At the DFT-HSE06 level, an O vacancy with 2 N in place of 2 O beside it near the interface of amorphous SiO2 on amorphous InGaZnO4 (3.3 Å into the amorphous InGaZnO4 from interface 1) (remark: one site in one model) shows a net spin moment (charge state +3) of 1 μB and a largest Hirshfeld spin of one atom, on N (charge state +3) of 0.56 μB.
According to transition-state theory on r2SCAN+rVV10, the reaction Ge-Ge + H2 → Ge-H + H-Ge of one molecule with one Ge-Ge bond in glassy GeSe (single site chosen for a low-energy TS: bond length 2.7 Å, Ge under attack bound to 3 Se and 1 Ge, departing Ge bound to 2 Se and 2 Ge with angles of 101°, 113° and 127° to that bond) (remark: not checked against measurements; a learned potential made the glass; other bonds change too; may be several orders of magnitude too high; no tunnelling or back reaction) has a log10 of the rate constant in s⁻¹ (once the molecule is beside the bond, 25 °C) of 6.8 and a log10 of the rate per bond in s⁻¹ (in equilibrium with the gas at 1 bar, 25 °C) of -7.6.
According to DFT-HSE06, the Si_{Hf}–Nb_{Hf} center in monoclinic HfO2 [P21/c, #14] (charge -2, spin 1/2, about C1 symmetry, nucleus: O with 3 Hf at 2.07 to 2.15 Å, 6.22 Å from the atom with the most spin) (remark: may be spin-contaminated) has an isotropic ¹⁷O hyperfine coupling a of 27.5 MHz, an axial ¹⁷O hyperfine coupling b (A∥ = a + 2b) of 3.93 MHz, a quadrupole coupling eQVzz/h of ¹⁷O of 0.96 MHz, a field-gradient asymmetry η of 0.21, a net spin on the atom (in its Voronoi cell) of -0.041 electrons and a net s spin on the atom (in its PAW sphere) of -0.003 electrons.
According to r2SCAN+rVV10, a shorted capacitor of polar (Pca21) Hf0.5Zr0.5O2 (111) between Pt(111) electrodes (6 cation planes thick, ordered alloy, fcc Pt strained to fit the film, abrupt single-domain model, polarization counted from cubic fluorite, with Si in place of all the outermost cations at its top interface, at the bottom electrode) (remark: this method missed its lab check; an electrode reconstructed; rough, as the potential in the film isn't linear; includes any change in the interface's bonding) has a change in the electron barrier on polarization switching (pointing away from the electrode minus toward it) of -0.25 eV and an effective screening length of -0.056 Å.
According to DFT-r2SCAN, an O atom (bonded to 2 In and 1 Zn; 3.72 Å from the defect) at an O vacancy holding one H (charge +1; as H on metal; the missing O was bonded to 4 In; nearest metals In at 2.1 Å, In at 2.3 Å, In at 2.5 Å, In at 2.6 Å and Ga at 3.3 Å) in amorphous In-Ga-Zn oxide (In:Ga:Zn = 4:1:1) (remark: not checked against measurements; a learned potential made the glass; without the cell's charged background, about 0.2 eV higher per unit of positive charge; with the core hole its sign may differ) has an initial-state O 1s binding-energy shift (relative to its element's mean in the defect-free film) of -0.11 eV and an initial-state O 1s binding-energy shift (relative to the same atom without the defect) of 0.22 eV.
At the r2SCAN with HSE06 band edges level, a N_{i} center in PbZrO3 [Pbam, #55] (Δμ_i = 0 for all elements, relative to the elemental phases) (remark: a lower state may be missing; not checked against measurements) shows a formation energy with Fermi level in mid gap of 3.21 eV and a most stable charge with Fermi level in mid gap of -1 e.
At the r2SCAN+rVV10//rev-vdW-DF2 level, the RuCl2(CO)3* → RuCl2(CO)2* + CO* step on Al-terminated RuAl(100) already holding 5.6 CH3* per nm² (1.07 nm² surface supercell) (remark: the same calculation in rev-vdW-DF2 missed its lab check on clean surfaces' barriers; the layer rearranges into a higher form than its reference, and a lower one may exist; it binds differently on the clean surface) shows an energy of the transition state less that on the clean surface, both relative to the gas of 2.01 eV.
At the PBE0-D3(BJ)/SMD//B3LYP-D4 level, the cleavage of the Ge–O bond by aqueous OH⁻ in the Ge(OH)3-OGe(OH)3 cluster model of GeO2 (plus 2 explicit H2O, etchant conc. 1 M, proceeding associatively) (remark: this method missed its lab check) shows a Gibbs energy of the reactant complex relative to the separated reactants (25 °C) of -39.5 kJ/mol, a Gibbs energy of the first transition state relative to the separated reactants (Ge-O forms and H transfer, 25 °C) of -16.6 kJ/mol, a Gibbs energy of the intermediate relative to the separated reactants (adduct, 25 °C) of -36.7 kJ/mol, a Gibbs energy of the second transition state relative to the separated reactants (Ge-O breaks, 25 °C) of -8.3 kJ/mol and a Gibbs energy of the product complex relative to the separated reactants (25 °C) of -31.1 kJ/mol.
At the DFT-r2SCAN level, decohesion at a (111) layer of arsenic atoms substituting for iridium in Ir [Fm-3m, #225] (3.91 As atoms/nm² (1 per 4 primitive surface cells), charge-neutral supercell, cleaved between atomic layers 2.22 Å apart) (remark: this method missed its lab check) shows a change in the relaxed work of separation per As atom (its segregation energy from the crystal to the new surface, negative if it embrittles) of -1.84 eV and a relative change in the relaxed work of separation (from the pure crystal's) of -22.8 %.
At the HSE06 on r2SCAN geometries level, an H atom (neighbours Zn at 1.73 Å (which has 3 O), In at 2.41 Å (5 O); nearest O at 2.80 and 2.81 Å) at an O vacancy holding one H (charge +1; as H on metal; the missing O was bonded to 2 In and 2 Zn; nearest metals Zn at 2.0 Å, In at 2.3 Å, In at 2.3 Å, Zn at 3.0 Å and Zn at 3.1 Å) in amorphous InGaZnO_x (In/Ga/Zn molar ratio 2/1/3) (remark: such values missed their lab check, which had only other elements; a learned potential made the glass) shows a quadrupole coupling C_Q of ²H of 0.042 MHz and a field-gradient asymmetry η of 0.19.
At the RPBE//rev-vdW-DF2 level, CH3O on (111)-oriented rhodium with a preadsorbed MeCp density of 1.9 × 10¹⁴ cm⁻² (1.57 nm² surface supercell) (remark: the same calculation in rev-vdW-DF2 missed its lab check on clean surfaces) shows a formation energy (against CH4(g), H2O(g) and H2(g)) of 1.85 eV.
According to r2SCAN+rVV10, a shorted capacitor of wurtzite Al0.67Sc0.33N (0001) on Mo(110) and under Ru(0001) (8 cation planes thick, ordered alloy with zigzag chains of the rarer cation, bcc Mo and hcp Ru strained to fit the film, abrupt single-domain model, polarized toward the top interface, at the interface that the polarization points toward) (remark: not checked against measurements) has a distance from the film's outermost cations to the electrode's first plane of 2.39 Å, a buckling of the electrode's first plane of 0.28 Å, a Bader charge of the nearer half of the electrode of -4.22 e/nm², a mean Bader charge of the film's outermost N of -2.19 e and a greatest height of the film's N beyond its outermost cations of -0.42 Å.
According to HSE06 on r2SCAN geometries, an O atom (bonded to 3 In and 2 Zn; to 3 In and 1 Zn without the defect; 3.11 Å from the defect) at interstitial H (charge -1; as H on metal; nearest metals Zn at 1.7 Å, Zn at 1.7 Å, Zn at 2.1 Å, In at 3.4 Å and Zn at 3.5 Å) in amorphous In-Zn oxide (In:Zn = 1:1) (remark: such values missed their lab check; a learned potential made the glass; usually not the lowest form at this charge; includes a lasting rearrangement of the glass) has a quadrupole coupling C_Q of ¹⁷O of 2.23 MHz.
At the DD-PBE0 on HSE06 geometries level, an Ir_{i} center in GaAs (charge +2, spin 1/2, about Cs symmetry, nucleus: As with 4 Ga at 2.45 to 2.46 Å, 6.16 Å from the atom with the most spin, mean of 2 alike) shows a quadrupole coupling eQVzz/h of ⁷⁵As of 13.8 MHz and a net spin on the atom (in its Voronoi cell) of 0.018 electrons.
According to rev-vdW-DF2, gaseous Ga(CH2SiMe3)3 (CH2SiMe3 has SMILES C[Si](C)(C)[CH2-]) (derived from a hypothetical crystal (space group P-1, 2 formula units per primitive cell) with the packing of the In analogue) has a lowest harmonic wavenumber of 15 cm-1.
At the PBEsol on rescaled r2SCAN geometries level, one He atom captured by the Ti monovacancy in TiSi [Pnma, #62] (He coordinated by 7 Si and 6 Ti) (remark: not checked against measurements) shows a binding energy of interstitial He to the vacancy (positive if they attract, without zero-point energy) of 2.68 eV and a binding energy of interstitial He to the vacancy (positive if they attract, with zero-point energy from r2SCAN) of 2.67 eV.
According to r2SCAN+rVV10//rev-vdW-DF2, the reaction Cu(hfac)2* → Cu(CF3C(O)CC(CF3)O)(hfac)* + H* on Al-terminated θ-CuAl2(001) precovered with 10.9 H per nm² (1.83 nm² cell, hfac: hexafluoroacetylacetonate) (remark: the same calculation in rev-vdW-DF2 missed its lab check on clean surfaces' barriers; the surface itself rearranges; the layer rearranges into a higher form than its reference, and a lower one may exist; it may split as it lands; the barrier may be too high, as the path starts above the reactants' lowest state; a lower path, on which other bonds change too, may exist; further bonds break past the saddle) has an activation barrier from the adsorbed reactant of 4.08 eV.
At the DFT-r2SCAN level, interstitial O in amorphous InGaZnO4 of low density (5.53 g/cm³) (at a site where it rests at charge 0 as a peroxide ion, with O bonded to Zn at 1.96 Å, In at 2.13 Å, and O bonded to In at 2.18 Å, In at 2.24 Å, In at 2.33 Å) (remark: a learned potential made the glass; not checked against measurements, and a related check on crystals missed; a single hole may be bound too weakly; one site in one model; includes a lasting rearrangement of the glass) shows an effective correlation energy U of -0.47 eV.
According to r2SCAN+rVV10, the reaction Si-H* + P(NMe2)3 → Si-P(NMe2)2* + HNMe2 (ligand exchange on a hydrogen-ended surface) on dimerized silicon (100)-(2×1) with one Si–H bond per dimer atom (1.18 nm² surface cell) has a zero-point correction to the activation barrier (from the adsorbed state) of 0.09 eV, a zero-point correction to the transition-state energy (relative to the separated reactants) of 0.08 eV, a zero-point correction to the adsorption energy before reaction of -0.01 eV and a zero-point correction to the reaction energy (from the separated reactants to the separated products) of 0.05 eV.
According to DD-PBE0 on HSE06 geometries, Hf on Al's site next to Ti on Al's site in wurtzite AlN [P63mc] (charge -1, spin 3/2, about C1 symmetry, nucleus: Al with 4 N at 1.80 to 1.91 Å, 3.2 Å from the atom with the most spin) (remark: the ground state is unsure) has a quadrupole coupling eQVzz/h of ²⁷Al of 4.36 MHz and a net spin on the atom (in its Voronoi cell) of 0.015 electrons.
At the DFT-r2SCAN level, Zr on Sc's site in cubic Sc2O3 [Ia-3] (charge -1, on the Sc site with 6 O at 2.08 to 2.16 Å, atom: Sc with 6 O at 2.06 to 2.36 Å, 3.4 Å from the defect) shows a Bader charge of Sc (ground state) of 1.92 e and a change in the Bader charge of Sc (from the perfect crystal) of -0.15 e.
At the DFT-r2SCAN level, one N atom captured by the P monovacancy in MoP [P-6m2, #187] (N adjacent to 6 Mo) shows a Bader charge of N of -1.31 e and a Bader volume of N of 11.2 Å³.
At the B3LYP-D4/C-PCM level, the first intermediate along the aqueous pathway for H3PO4 cleavage of the Si-N bond of Si(CH3)2(NH2)-NHSiH3 with H3O⁺ present (SiCN cluster) (3 further explicit waters, etchant at 1 mol/L, its parts already together, associative path; at this point: adduct) shows a Si-N distance (bond to the leaving group) of 1.760 Å, a Si-O distance (new bond) of 1.931 Å and an angle between the new bond and the bond to the leaving group of 85 degrees.
At the DFT-PBEsol level, Si diffusion along the Σ3 (110) twist grain boundary in bcc W (remark: the same calculation in r2SCAN missed its lab check) shows an energy of the substitutional Si above the most stable state of Si there of 0.00 eV and an energy of the pair of substitutional Si and a vacancy on W sites above the most stable state of Si there of 2.60 eV.